Simulation summary

## RbCr3Se3 in P63/m
r2SCAN results
E_form: -0.86 eV per atom

## Ca2CuAg in P4/mmm
r2SCAN results
electronic DOS at the Fermi energy: 0.76 per eV per atom

## Ag2CuI3 in Cmc21
r2SCAN+rVV10 results
zz component of the Ag electric-field-gradient tensor in its principal axis system: -0.40 ×10²¹ V/m²
EFG asymmetry parameter η at the Ag site: 0.76
zz component of the Cu electric-field-gradient tensor in its principal axis system: -0.162 ×10²¹ V/m²
EFG asymmetry parameter η at the Cu site: 0.98
magnitude of the Cu quadrupole coupling constant: 0.863 MHz
highest Cu NQR frequency: 0.496 MHz

## Rb2CuCl2F4 in I4/mmm
r2SCAN results
density of states effective mass for electrons: 3.8 mₑ
N_c at room temperature: 1.8e+20 per cm³
separation between the lowest conduction band and the next one of the same spin: 0.68 eV
hole density-of-states effective mass: 29 mₑ
effective density of states at the valence band edge at room temperature: 4e+21 per cm³
energy offset ΔE to the next same-spin valence band: 0.89 eV

## ZnSi2P3 in Imm2
r2SCAN results
zz component of the Zn electric-field-gradient tensor in its principal axis system: -1.44 ×10²¹ V/m²
EFG asymmetry parameter η at the Zn site: 0.30
magnitude of the Zn quadrupole coupling constant: 4.26 MHz
highest Zn NQR frequency: 1.26 MHz
zz component of the Si electric-field-gradient tensor in its principal axis system: 1.57 ×10²¹ V/m²
EFG asymmetry parameter η at the Si site: 0.87

## LaAgAu in Pmma
r2SCAN results
K_0: 69 GPa

## Ir2MoGa in P4/mmm
r2SCAN results
ε″ (interband, 0.5 eV): 28
ε″ (interband, 0.75 eV): 21
ε″ (interband, 1 eV): 28
ε″ (interband, 1.25 eV): 30
ε″ (interband, 1.5 eV): 30
ε″ (interband, 2 eV): 41

## Y2IrAgAl4 in Amm2
r2SCAN results
L*: 78
colour parameter a*: 2
b* (CIELAB color): 6
CIELAB chroma C*: 6

## NiBi3 in Pnma
r2SCAN+rVV10 results
energy width ΔE of the hyperbolic window: 0.00 eV
average imaginary part of the interband relative permittivity (800–2500 nm): 50

## BaPdV2O8 in P-3
r2SCAN results
elastic stiffness C15: -0.6 GPa

## filled skutterudite ThPt4Ge12
r2SCAN results
ε″ (interband, 0.5 eV): 95
ε″ (interband, 0.75 eV): 64
ε″ (interband, 1 eV): 33
ε″ (interband, 1.25 eV): 19
ε″ (interband, 1.5 eV): 11
ε″ (interband, 2 eV): 22

## TlBS2 in R-3m
r2SCAN results
elastic stiffness C11: 57.1 GPa
elastic stiffness C12: 12.1 GPa
elastic stiffness C13: 6.8 GPa
elastic stiffness C33: 37.4 GPa
elastic stiffness C44: 4.8 GPa
elastic stiffness C14: -2.4 GPa